Simulation summary

| formula | symmetry | theory | remark | E_mix (ref. VMnCo6 and MoMnCo6, both P-6m2) [meV/atom] |
|---|---|---|---|---|
| VMoMn2Co12 | Imm2 | PBEsol | doubtful: the cells may be in different spin or electronic states, so their differences needn't come from the stated change | -2.094 |